{"compound": "tetragonal CoSn₂ (110) on top of rhombohedral LaAlO₃ (101̄1)", "method": "r²SCAN+rVV10", "remark": "this method failed a lab check: work of separation", "ideal work of separation (W_sep) [J/m2]": 0.814}
{"compound": "cubic LaSe (100) on top of cubic InP (110)", "method": "r²SCAN+rVV10", "remark": "this method failed a lab check: work of separation", "ideal work of separation (W_sep) [J/m2]": 1.17}
{"compound": "fcc Pt (100) on top of cubic CaS (100)", "method": "r²SCAN+rVV10", "remark": "this method failed a lab check: work of separation", "ideal work of separation (W_sep) [J/m2]": 1.76}
{"compound": "rock-salt MgO (100) on top of orthorhombic KO (010)", "method": "r²SCAN+rVV10", "ideal work of separation (W_sep) [J/m2]": 0.369, "shortest distance across the interface [Å]": 2.27, "interface dipole potential step ΔV [eV]": 1.65}
{"compound": "cubic LiZn (100) on top of orthorhombic SiSe₂ (010)", "method": "r²SCAN+rVV10", "remark": "this method failed a lab check: work of separation", "ideal work of separation (W_sep) [J/m2]": 0.406}
{"compound": "Pbca HfO2(001) on Ia-3 Sc2O3(100)", "method": "r²SCAN+rVV10", "ideal work of separation (W_sep) [J/m2]": 2.10, "shortest distance across the interface [Å]": 2.03, "interface dipole potential step ΔV [eV]": 0.565}
{"compound": "hexagonal Cr₂AlC (0001) on top of MAX-phase V₂GaC (0001), fit 2", "method": "r²SCAN+rVV10", "ideal work of separation (W_sep) [J/m2]": 6.38, "shortest distance across the interface [Å]": 2.69, "contact potential difference (CPD) [eV]": -0.238}
{"compound": "perovskite LaLuO₃ (100) on top of cubic InP (110)", "method": "r²SCAN+rVV10", "ideal work of separation (W_sep) [J/m2]": 1.37, "shortest distance across the interface [Å]": 2.13, "interface dipole potential step ΔV [eV]": -1.17}
{"compound": "4H-CdBr₂ (0001) [4H polytype] on top of trigonal CaSb₂O₆ (101̄1)", "method": "r²SCAN+rVV10", "ideal work of separation (W_sep) [J/m2]": 0.235, "shortest distance across the interface [Å]": 2.94, "interface dipole potential step ΔV [eV]": -0.337}
{"compound": "hexagonal BN (0001) on top of orthorhombic BaPdS₂ (010)", "method": "r²SCAN+rVV10", "ideal work of separation (W_sep) [J/m2]": 0.366, "shortest distance across the interface [Å]": 3.15, "interface dipole potential step ΔV [eV]": -0.180}
{"compound": "cubic HoTl (100) on top of tetragonal CuAl₂ (211)", "method": "r²SCAN+rVV10", "ideal work of separation (W_sep) [J/m2]": 2.90, "shortest distance across the interface [Å]": 2.75, "contact potential difference (CPD) [eV]": -0.764}
{"compound": "γ′-Cu₃Al (001) on top of tetragonal Zn₃P₂ (001)", "method": "r²SCAN+rVV10", "remark": "this method failed a lab check: work of separation", "ideal work of separation (W_sep) [J/m2]": 1.42}